Simulation summary

In the lab, unstrained CaWO4 (scheelite, I41/a) shows a refractive index of 1.918 (at 589 nm).
Task: estimate the r2SCAN meta-GGA result for scheelite calcium wolframate (shear strain of +4.5% between the [110] and [001] directions).
Answer: onset of strong absorption (10 per μm) 4.910 eV, reflectance at 589 nm 12.94 %, refractive index at 589 nm 2.124, extinction coefficient at 589 nm 0.000, refractive index at 193 nm 2.045 and extinction coefficient at 193 nm 0.785

Task: estimate the HSE06 hybrid DFT result for Sn$_{2}$VO$_{6}$ (P4$_{2}$/mnm, no. 136) (remark: not the ground state).
Answer: onset of strong absorption (10 per μm) 4.813 eV, reflectance at 589 nm 12.69 %, refractive index at 589 nm 2.107, extinction coefficient at 589 nm 0.000, refractive index at 193 nm 1.900 and extinction coefficient at 193 nm 0.926

Q: What does DFT (PBEsol) give for Ga$_{2}$AlAg$_{3}$S$_{6}$ (P31m, no. 157) (P31m site ordering, fraction of unlike pairs = 33%)?
A: The onset of strong absorption (10 per μm) is 2.084 eV, the reflectance at 589 nm is 34.33 %, the refractive index at 589 nm is 3.761, the extinction coefficient at 589 nm is 0.492, the refractive index at 193 nm is 2.368 and the extinction coefficient at 193 nm is 2.225.

Q: What does r2SCAN+rVV10 give for SrPbZn2O2S2 (P3m1) (-1.2% uniaxial strain along [11-20])?
A: The onset of strong absorption (10 per μm) is 3.379 eV, the reflectance at 589 nm is 19.42 %, the refractive index at 589 nm is 2.576, the extinction coefficient at 589 nm is 0.000, the refractive index at 193 nm is 2.278 and the extinction coefficient at 193 nm is 1.363.

Task: estimate the r2SCAN meta-GGA result for AlVO$_{4}$ (aluminium orthovanadate) (I4$_{1}$/amd, no. 141).
Answer: onset of strong absorption (10 per μm) 3.453 eV, reflectance at 589 nm 16.37 %, refractive index at 589 nm 2.359, extinction coefficient at 589 nm 0.000, refractive index at 193 nm 1.558 and extinction coefficient at 193 nm 0.861

Task: estimate the HSE06+D3 result for InAlCl6 (C2) (+1% uniaxial strain along [100]).
Answer: onset of strong absorption (10 per μm) 5.624 eV, reflectance at 589 nm 7.896 %, refractive index at 589 nm 1.782, extinction coefficient at 589 nm 0.000, refractive index at 193 nm 2.024 and extinction coefficient at 193 nm 0.372

Experimentally, unstrained Ge (Fd-3m) has a refractive index of 4.1 (at 2000 nm).
Q: What does DFT (PBEsol) give for germanium-III (+3% equibiaxial strain in (100), other strain components zero)?
A: The onset of strong absorption (10 per μm) is 0.942 eV, the reflectance at 589 nm is 64.83 %, the refractive index at 589 nm is 5.288, the extinction coefficient at 589 nm is 4.539, the refractive index at 193 nm is 0.748 and the extinction coefficient at 193 nm is 2.400.

When ZrSiO4 (zircon, I41/amd) at ambient pressure is measured, the refractive index is 1.92 (visible light).
Q: What does r2SCAN meta-GGA give for scheelite-type zirconium(IV) silicate (pressure: 4 GPa)?
A: The onset of strong absorption (10 per μm) is 4.998 eV, the reflectance at 589 nm is 12.16 %, the refractive index at 589 nm is 2.071, the extinction coefficient at 589 nm is 0.000, the refractive index at 193 nm is 2.639 and the extinction coefficient at 193 nm is 0.479.